First-principles data

[DFT (r2SCAN)] NiAs-type BiPt: elastic stiffness constant C13 = 85.01 GPa, elastic stiffness constant C33 = 219.2 GPa, elastic stiffness constant C44 = 32.67 GPa, ν_VRH = 0.372, longitudinal wave velocity of the polycrystalline aggregate = 3.347 km/s, polycrystalline transverse sound velocity = 1.512 km/s
[DFT (PBEsol)] Cd3BeSeTe3 (P3m1): elastic stiffness constant C13 = 31.98 GPa, elastic stiffness constant C33 = 93.31 GPa, elastic stiffness constant C44 = 13.64 GPa, ν_VRH = 0.343, longitudinal wave velocity of the polycrystalline aggregate = 3.463 km/s, polycrystalline transverse sound velocity = 1.694 km/s